Simulation summary

r2SCAN meta-GGA run on a-InGaZnO (In:Ga:Zn = 10:1:1), Ga atom (bonded to 4 O at 1.82 to 1.89 Å), defect-free, melt-quenched sample 5 (remark: such values missed their lab check; a learned potential made the glass) finished: quadrupole coupling C_Q of ⁷¹Ga = -18.3 MHz, field-gradient asymmetry η = 0.55
r2SCAN meta-GGA run on a-InGaZnO (In:Ga:Zn = 1:4:1), Ga atom (bonded to 5 O; 2.90 Å from the defect) at an O vacancy holding one H (charge -1; as H on metal; the missing O was bonded to 2 Ga and 1 Zn; nearest metals Zn at 1.6 Å, Ga at 1.7 Å, Ga at 1.9 Å, Ga at 3.2 Å and Ga at 3.2 Å) (remark: such values missed their lab check; a learned potential made the glass; metals trap two of the electrons, and in HSE06 such forms are almost never as stable as charge +1) finished: quadrupole coupling C_Q of ⁷¹Ga = 13.6 MHz, field-gradient asymmetry η = 0.78
r2SCAN meta-GGA run on a-In-Ga-O (cation ratio In:Ga = 1:2), Ga atom (bonded to 4 O; to 5 O without the defect; 2.47 Å from the defect) at interstitial H (charge -1; as a hydroxyl; nearest metals Ga at 2.4 Å, Ga at 2.5 Å, Ga at 2.5 Å, In at 2.9 Å and Ga at 3.2 Å) (remark: such values missed their lab check; a learned potential made the glass; metals trap two of the electrons, and in HSE06 such forms are almost never as stable as charge +1; the sign means little, as η is near 1) finished: quadrupole coupling C_Q of ⁷¹Ga = 16.5 MHz, field-gradient asymmetry η = 0.98
HSE06 on r²SCAN geometries run on amorphous In-Ga-Zn oxide (In:Ga:Zn = 2:3:1), Ga atom (bonded to 4 O at 1.80 to 1.86 Å) (the lower in coupling of 2 such), defect-free, quenched sample 7 (remark: such values missed their lab check; a learned potential made the glass) finished: quadrupole coupling C_Q of ⁷¹Ga = -9.4 MHz